We ran RPBE on RuAl (CsCl prototype), Σ5 (310)[001] symmetric tilt GB, Ni on Ru site (A = 0.84 nm² per solute) (remark: not checked against measurements) and found that its segregation energy at the most stable site, relative to a substitutional site in bulk RuAl (negative = favorable segregation) is 0.15 eV.